When the point defect Zr(Nb) in Ti2NbB4 in Immm, No. 71 (substitution level 1/5) is calculated with optB88-vdW, the density of states within about 0.4 eV of the Fermi level is 0.343 states/eV per atom.
When Al substituting for B in β-WB in Cmcm (1 in 14) is calculated with SOGGA, the density of states within about 0.4 eV of the Fermi level is 0.378 states/eV per atom.
When a two-dimensional structure of WReSe2S2 is calculated with SCAN, the density of states within about 0.4 eV of the Fermi level is 0.386 states/eV per atom.
When the neutral point defect Sn(W) (next to 1 S and 5 Se) in W3SnS4Se4 in Pm, No. 6 (periodic cell with 24 atoms) is calculated with r2SCAN+rVV10, the density of states within about 0.4 eV of the Fermi level is 0.377 states/eV per atom.
When the neutral point defect Va(Ru) (next to 3 Pd, 2 Pt, 3 Ru and 5 Si) in Ru3PtPd2Si3 in Pm, No. 6 (periodic cell with 36 atoms) is calculated with HSE06, the density of states within about 0.4 eV of the Fermi level is 0.426 states/eV per atom.
When the point defect F(O) (3-fold site) in M-europium orthotantalate (substitution level 1/16) is calculated with HSE06, the density of states within about 0.4 eV of the Fermi level is 0.214 states/eV per atom, the spin polarisation near the Fermi level is 100 %, the net spin moment of the cell is 25 μB and the largest spin moment on one atom is 6.341 μB.
When TiMo2VS8 in P3m1, No. 156 is calculated with vdW-DF2, the density of states within about 0.4 eV of the Fermi level is 0.286 states/eV per atom, the spin polarisation near the Fermi level is -18.44 % and the largest spin moment on one atom is 0.936 μB.
We ran HISS on the neutral point defect Ag(i) in PdAuAg6 in P-6m2, No. 187 (periodic cell with 24 atoms) and found that its density of states within about 0.4 eV of the Fermi level is 0.217 states/eV per atom.
We ran HSE06 on the point defect Si(Al) in NiAs-type aluminum arsenide in P63/mmc, No. 194 (substitution level 1/18) and found that its density of states within about 0.4 eV of the Fermi level is 0.131 states/eV per atom.
We ran PBEsol on the point defect Ga(Bi) in bismuth oxytelluride in I4/mmm, No. 139 (substitution level 1/10) and found that its density of states within about 0.4 eV of the Fermi level is 0.070 states/eV per atom.
When V3Pd2 in I4/mmm, No. 139 is calculated with AM05, the density of states within about 0.4 eV of the Fermi level is 0.916 states/eV per atom.
We ran PBEsol on the point defect Mn(Ti) (6-fold site) in Ti3Fe4P4 in Immm, No. 71 (substitution level 1/9) and found that its density of states within about 0.4 eV of the Fermi level is 0.751 states/eV per atom, its spin polarisation near the Fermi level is 4.94 %, its net spin moment of the cell is 1.663 μB and its largest spin moment on one atom is 2.921 μB.
When the neutral point defect N(i) in Sr2Cu4GeAs3 in P-4m2, No. 115 (periodic cell with 30 atoms) is calculated with r2SCAN+SOC, the density of states within about 0.4 eV of the Fermi level is 0.299 states/eV per atom.
When RuPt9Pd2 in P4/mmm is calculated with HSE06, the density of states within about 0.4 eV of the Fermi level is 1.065 states/eV per atom.
When Ca substituting for Ba in Ba4SrB3N6 in Im-3m (1 in 8) is calculated with OFR2, the density of states within about 0.4 eV of the Fermi level is 0.438 states/eV per atom.
We ran HSE03+SOC on the point defect Cr(Ru) in RuAl6 in Cmcm, No. 63 (substitution level 1/4) and found that its density of states within about 0.4 eV of the Fermi level is 0.225 states/eV per atom.
When the point defect Cd(Pd) in PdNi2Sn in P4/mmm, No. 123 (substitution level 1/8) is calculated with PBEsol (remark: doubtful: the average over energy may be far from the value at the Fermi level itself, and can even change the other way), the density of states within about 0.4 eV of the Fermi level is 0.487 states/eV per atom.
We ran r2SCAN on the point defect As(Te) in NiAs-type palladium monotelluride (substitution level 1/24) (remark: doubtful) and found that its density of states within about 0.4 eV of the Fermi level is 0.415 states/eV per atom.
We ran HISS on the point defect Pt(Pd) in PdAl in P213, No. 198 (substitution level 1/16) and found that its density of states within about 0.4 eV of the Fermi level is 0.219 states/eV per atom.
We ran HSE06 on the neutral point defect Pd(In) in PdCu4In in F-43m, No. 216 (periodic cell with 24 atoms) and found that its density of states within about 0.4 eV of the Fermi level is 0.284 states/eV per atom.
When Mo substituting for Ti in Ti3Ni in Pm-3n (1 in 24) is calculated with r2SCAN+SOC, the density of states within about 0.4 eV of the Fermi level is 1.166 states/eV per atom.
When the neutral point defect Va(Ge) in Ba9Ge4O in C2/m, No. 12 (periodic cell with 28 atoms) is calculated with PBEsol (remark: doubtful: it relaxed to a cell whose proportions differ from the given one's by over 8%), the density of states within about 0.4 eV of the Fermi level is 0.550 states/eV per atom.
When Y2TiPt3Al4 in P-4m2 is calculated with optB88-vdW, the density of states within about 0.4 eV of the Fermi level is 0.691 states/eV per atom.
When FeCo4Ni3B4 in Amm2 is calculated with BEEF-vdW, the density of states within about 0.4 eV of the Fermi level is 0.924 states/eV per atom, the spin polarisation near the Fermi level is -38.18 % and the largest spin moment on one atom is 2.259 μB.